Simulation summary

NbVCN (P3m1) by AM05 => density of states within about 0.2 eV of the Fermi energy 0.675 states/eV per atom, Fermi velocity averaged over the Fermi surface 2.740 10⁵ m/s
Bi₂Sb₄Te₉ (Cm) by r²SCAN+D3(BJ) => hole conductivity effective mass (directional harmonic mean) 0.116 m_e
TiGeO₄ (Cmmm), (0 1 0) surface, film 16.3 angstroms in thickness by SevenNet-l3i5 (machine-learned potential) => γ_surf 0.85 J m⁻²
W2MoGe2Si4 (Fmm2), (100) surface, 9.2 Å film by r²SCAN+rVV10 => calculated energy gap 0.00 eV
TiZrCS (R3m) by RPBE => density of states within about 0.2 eV of the Fermi energy 0.386 states/eV per atom, Fermi velocity averaged over the Fermi surface 2.976 10⁵ m/s
β-Ta₂N by PBEsol => density of states within about 0.4 eV of the Fermi energy 0.358 states/eV per atom
zinc-blende InN by PBEsol (remark: doubtful) => G_Hill 49.02 GPa, Young's modulus (Voigt–Reuss–Hill average) 131.2 GPa, stiffness matrix element C11 169.6 GPa, stiffness matrix element C12 118.4 GPa, stiffness matrix element C44 75.66 GPa, Poisson's ratio from the Hill-averaged bulk and shear moduli 0.339
zinc-blende AlP (F-43m) by r²SCAN (remark: doubtful: it includes the strain energy of another functional's geometry) => ΔEf -0.75 eV per atom; vs observed: formation enthalpy = -166.5 kJ/mol (single crystal, 298 K)